compound; symmetry; method; remark; largest atomic moment [μB]; magnetisation [T]; size of the spin polarisation at Fermi level [%]; lead of parallel spins over the best other order [meV per magnetic atom]
Sc5Rh intermetallic; C2/m; r²SCAN; the magnetic order is undecided; 0.41; 0.00; 0.00; -4